Task: estimate the r²SCAN on r²SCAN+rVV10 geometries result for a Ti atom (bonded to 4 F, and to 2 O of the surface) of intact adsorbed TiF4 on α-quartz SiO2(0001) with a geminal silanol surface concentration of 9.7 × 10¹⁴ cm⁻² (coverage 0.70 per nm²).
Answer: Bader charge of Ti (ground state) 2.44 e